Within rev-vdW-DF2, the reaction Ir(MeCp)(cod)* → Ir(cyclo[CCH2CH2CHCHCH2CH2CH])(MeCp)* + H* on Ir(111) precovered with 3.7 N per nm² (1.61 nm² cell, cod: 1,5-cyclooctadiene) is found to have a C-H distance in the transition state (breaking bond) of 1.73 Å, a magnitude of the transition state's imaginary frequency (rigid slab) of 722 cm-1, a net Bader charge on the adsorbate in the transition state of 0.33 e and a zero-point correction to the forward barrier of -0.23 eV.

Within rev-vdW-DF2, the splitting of surface-bound CH₂CH into surface-bound C₂H₂ and H on the Al/Rh-terminated (110) face of RhAl already carrying 15.8 adsorbed aluminum atoms per square nanometer (in-plane cell area 1.01 nm²) is found to have a C-H distance in the transition state (breaking bond) of 1.69 Å, a magnitude of the transition state's imaginary frequency (rigid slab) of 571 cm-1 and a zero-point correction to the forward barrier of -0.16 eV.

Within rev-vdW-DF2, the reaction CH₂CHCH* + O* → CHCHCH* + OH* on the Pt(111) surface is found to have a C-H distance in the transition state (breaking bond) of 1.26 Å, a H-O distance in the transition state (forming bond) of 1.37 Å, a magnitude of the transition state's imaginary frequency (rigid slab) of 946 cm-1, a net Bader charge on the adsorbate in the transition state of -0.59 e and a zero-point correction to the forward barrier of -0.13 eV.

the elementary step HCHO(ad) → HCO(ad) + H(ad) on acac-modified Mo(110) (ligand density 2.3 nm⁻²) (1.75 nm² cell, acac: acetylacetonate) was studied in rev-vdW-DF2 (remark: the layer has a lower arrangement that the search missed), where its C-H distance in the transition state (breaking bond) equals 1.54 Å, its magnitude of the transition state's imaginary frequency (rigid slab) equals 958 cm-1, its net Bader charge on the adsorbate in the transition state equals -1.05 e and its zero-point correction to the forward barrier equals -0.12 eV.

Within rev-vdW-DF2, the reaction (CH3)3CNH2* + O* → CH3C(CH2)(CH3)NH2* + OH* on Ru(0001) precovered with 9.8 O per nm² (1.02 nm² cell) is found to have a C-H distance in the transition state (breaking bond) of 1.36 Å, a H-O distance in the transition state (forming bond) of 1.27 Å, a magnitude of the transition state's imaginary frequency (rigid slab) of 1462 cm-1, a net Bader charge on the adsorbate in the transition state of -0.48 e and a zero-point correction to the forward barrier of -0.17 eV.

Within rev-vdW-DF2, cyclo[CH₂CH₂CH₂CH₂CH₂]* → cyclo[CH₂CH₂CH₂CH₂CH]* + H* on the Al-terminated D0_23-ZrAl₃(110) surface is found to have a C-H distance in the transition state (breaking bond) of 1.57 Å, a magnitude of the transition state's imaginary frequency (rigid slab) of 1149 cm-1, a net Bader charge on the adsorbate in the transition state of -0.92 e and a zero-point correction to the forward barrier of -0.17 eV.

CH₂CH(ads) → CH₂C(ads) + H(ads) on Al-terminated NiAl(100) was studied in rev-vdW-DF2, where its C-H distance in the transition state (breaking bond) equals 1.75 Å, its magnitude of the transition state's imaginary frequency (rigid slab) equals 827 cm-1, its net Bader charge on the adsorbate in the transition state equals -2.36 e and its zero-point correction to the forward barrier equals -0.13 eV.

Within rev-vdW-DF2, the reaction CH3C(CH2)NCH2* → CH3C(CH2)NCH* + H* on Ni/Si-terminated NiSi(010) (axes b < a < c) is found to have a C-H distance in the transition state (breaking bond) of 1.80 Å, a magnitude of the transition state's imaginary frequency (rigid slab) of 744 cm-1, a net Bader charge on the adsorbate in the transition state of -1.64 e and a zero-point correction to the forward barrier of -0.17 eV.

the elementary step cyclo[CH₂CH₂CH₂CH₂CHCH]* → cyclo[CH₂CH₂CH₂CHCHCH]* + H* on the Al/Ru-terminated RuAl(110) surface was studied in rev-vdW-DF2, where its C-H distance in the transition state (breaking bond) equals 1.43 Å, its magnitude of the transition state's imaginary frequency (rigid slab) equals 609 cm-1, its net Bader charge on the adsorbate in the transition state equals -0.33 e and its zero-point correction to the forward barrier equals -0.14 eV.

the reaction Rh(EtCp)(chd)* → Rh(cyclo[C(CHCH3)CHCHCHCH])(chd)* + H* on Rh(100) (chd: 1,3-cyclohexadiene) was studied in rev-vdW-DF2, where its C-H distance in the transition state (breaking bond) equals 1.40 Å, its magnitude of the transition state's imaginary frequency (rigid slab) equals 550 cm-1, its net Bader charge on the adsorbate in the transition state equals 0.11 e and its zero-point correction to the forward barrier equals -0.13 eV.

the reaction NiCp(NO)* → Ni(cyclo[CCHCHCHCH])(NO)* + H* on Ni-terminated δ-Ni2Si(100) (axes b < a < c) precovered with 2.9 N(CH3)2 per nm² (in-plane cell area 1.05 nm²) was studied in rev-vdW-DF2 (remark: the surface itself rearranges), where its C-H distance in the transition state (breaking bond) equals 1.83 Å, its magnitude of the transition state's imaginary frequency (rigid slab) equals 708 cm-1, its net Bader charge on the adsorbate in the transition state equals -0.73 e and its zero-point correction to the forward barrier equals -0.16 eV.

Within rev-vdW-DF2, the decomposition of surface-bound CH₃CH(CH₃)NCHCHNC(CH₃)CH₃ to surface-bound CH₃CH(CH₃)NCHCNC(CH₃)CH₃ and hydrogen adatom on Ni(111) is found to have a C-H distance in the transition state (breaking bond) of 1.64 Å, a magnitude of the transition state's imaginary frequency (rigid slab) of 874 cm-1, a net Bader charge on the adsorbate in the transition state of -0.57 e and a zero-point correction to the forward barrier of -0.16 eV.

the reaction C2H2* → CHC* + H* on Mo/Si-terminated tetragonal MoSi2(110) was studied in rev-vdW-DF2, where its C-H distance in the transition state (breaking bond) equals 1.69 Å, its magnitude of the transition state's imaginary frequency (rigid slab) equals 827 cm-1, its net Bader charge on the adsorbate in the transition state equals -1.82 e and its zero-point correction to the forward barrier equals -0.20 eV.

H transfer from adsorbed CH₂CHCCH to the Si/Ti-terminated C54-TiSi₂(131) surface (unit cell with a < b < c) to give CH₂CHCC* and H* was studied in rev-vdW-DF2, where its C-H distance in the transition state (breaking bond) equals 1.87 Å, its magnitude of the transition state's imaginary frequency (rigid slab) equals 768 cm-1, its net Bader charge on the adsorbate in the transition state equals -2.33 e and its zero-point correction to the forward barrier equals -0.15 eV.

Within rev-vdW-DF2, the dissociation of adsorbed CH₄ into adsorbed CH₃ and H on Al(CH₃)-precovered Al/Co-terminated CoAl(110) (6.6 Al(CH₃)/nm²) (in-plane cell area 0.91 nm²) (remark: the barrier may be too high, as the path starts above the reactants' lowest state) is found to have a C-H distance in the transition state (breaking bond) of 1.48 Å, a magnitude of the transition state's imaginary frequency (rigid slab) of 1003 cm-1, a net Bader charge on the adsorbate in the transition state of -0.26 e and a zero-point correction to the forward barrier of -0.12 eV.

the reaction Co(Me-amd)2* → Co(CH3NC(CH2)NCH3)(Me-amd)* + H* on Si-terminated CoSi2(111) precovered with 5.4 CH3 per nm² (1.49 nm² cell, Me-amd: N,N'-dimethylacetamidinate) was studied in rev-vdW-DF2 (remark: the surface itself rearranges), where its C-H distance in the transition state (breaking bond) equals 1.53 Å, its magnitude of the transition state's imaginary frequency (rigid slab) equals 1120 cm-1, its net Bader charge on the adsorbate in the transition state equals -1.71 e and its zero-point correction to the forward barrier equals -0.16 eV.

the reaction cyclo[CH2CHCHCH2CHCHCHCH]* → cyclo[CCH2CHCHCHCHCH2CH]* + H* on Al/Cu-terminated θ-CuAl2(101) was studied in rev-vdW-DF2, where its C-H distance in the transition state (breaking bond) equals 1.67 Å, its magnitude of the transition state's imaginary frequency (rigid slab) equals 1178 cm-1, its net Bader charge on the adsorbate in the transition state equals -2.09 e and its zero-point correction to the forward barrier equals -0.20 eV.

Within rev-vdW-DF2, the reaction Ni(CH2CHCH2)(Cp)* → Ni(CH2CCH2)(Cp)* + H* on Si-terminated NiSi2(111) precovered with 5.2 I per nm² (in-plane cell area 1.15 nm²) is found to have a C-H distance in the transition state (breaking bond) of 1.82 Å, a magnitude of the transition state's imaginary frequency (rigid slab) of 597 cm-1, a net Bader charge on the adsorbate in the transition state of -1.03 e and a zero-point correction to the forward barrier of -0.25 eV.

the reaction CH3C(CH2)CH2* → tmm* + H* on Hf/N-terminated HfN(100) (tmm: trimethylenemethane) was studied in rev-vdW-DF2, where its C-H distance in the transition state (breaking bond) equals 1.76 Å, its magnitude of the transition state's imaginary frequency (rigid slab) equals 742 cm-1, its net Bader charge on the adsorbate in the transition state equals -1.31 e and its zero-point correction to the forward barrier equals -0.21 eV.

Within rev-vdW-DF2, the reaction Co(tmeda)Cl2* → Co(CH3N(CH2)CH2CH2N(CH3)CH3)Cl2* + H* on Co/Si-terminated CoSi(100) precovered with 10.2 H per nm² (1.56 nm² cell, tmeda: tetramethylethylenediamine) is found to have a C-H distance in the transition state (breaking bond) of 1.59 Å, a magnitude of the transition state's imaginary frequency (rigid slab) of 757 cm-1, a net Bader charge on the adsorbate in the transition state of -0.39 e and a zero-point correction to the forward barrier of -0.16 eV.

CH₃CCHCCH₂(ads) → CH₂CCHCCH₂(ads) + H(ads) on Al/Cu-terminated η2-CuAl(001) in the b < c < a axis setting was studied in rev-vdW-DF2, where its C-H distance in the transition state (breaking bond) equals 1.69 Å, its magnitude of the transition state's imaginary frequency (rigid slab) equals 952 cm-1, its net Bader charge on the adsorbate in the transition state equals -2.60 e and its zero-point correction to the forward barrier equals -0.20 eV.

Within rev-vdW-DF2, the reaction Ni(CH2CHCH2)(Cp)* → Ni(CH2CHCH)(Cp)* + H* on Al-terminated Ni2Al3(10-11) (remark: the barrier may be too low, as DFT didn't follow the whole path) is found to have a C-H distance in the transition state (breaking bond) of 1.65 Å, a magnitude of the transition state's imaginary frequency (rigid slab) of 618 cm-1, a net Bader charge on the adsorbate in the transition state of -1.48 e and a zero-point correction to the forward barrier of -0.11 eV.

Within rev-vdW-DF2, the reaction Sc(Me-amd)3* → Sc(CH3NC(CH3)NCH2)(Me-amd)2* + H* on Al/Sc-terminated Al3Sc(111) precovered with 6.9 CH3 per nm² (2.03 nm² cell, Me-amd: N,N'-dimethylacetamidinate) is found to have a C-H distance in the transition state (breaking bond) of 1.96 Å, a magnitude of the transition state's imaginary frequency (rigid slab) of 753 cm-1, a net Bader charge on the adsorbate in the transition state of -0.34 e and a zero-point correction to the forward barrier of -0.21 eV.

the reaction Rh(CH2CHCH2)(CO)2* → Rh(CH2CCH2)(CO)2* + H* on Si-terminated MnP-type RhSi(011) (axes b < a < c) precovered with 7.6 CH3 per nm² (in-plane cell area 1.58 nm²) was studied in rev-vdW-DF2 (remark: the barrier may be far too high, as the path may not begin at the reactant's lowest pose; the layer rearranges into a higher form than its reference, and a lower one may exist; the search may have missed a lower arrangement of the layer; the barrier may be too low, as DFT didn't follow the whole path), where its C-H distance in the transition state (breaking bond) equals 1.43 Å, its magnitude of the transition state's imaginary frequency (rigid slab) equals 834 cm-1, its net Bader charge on the adsorbate in the transition state equals -1.08 e and its zero-point correction to the forward barrier equals -0.21 eV.